Computed values

Ta2Ni3Be in P63/mmc
functional: DFT (r2SCAN)
bulk modulus: 225 GPa